DFT results

Formula & Symmetry & Case & Theory & Result \\
\hline
LiGaGeSe$_4$ & I$\bar{4}$, #82 & wavelength: 2090 & at 2090 nm, r²SCAN carried to HSE06's gap by Miller's rule & largest effective nonlinear optical coefficient d$_{eff}$ under phase matching at 2090 nm 32.25 pm/V; nonlinear optical figure of merit d²/n³ for phase matching at 2090 nm 73.39 pm²/V²; d$_{powder}$(2090 nm) 29.76 pm/V; largest second-harmonic d coefficient for all-parallel polarisations at a fundamental wavelength of 2090 nm 40.66 pm/V \\
GaTeCl & Pbca & - & a calculation of effective masses (r²SCAN on HSE06+D3's structure, without spin-orbit coupling) & splitting between the top two valence bands at the VBM 0.05 eV \\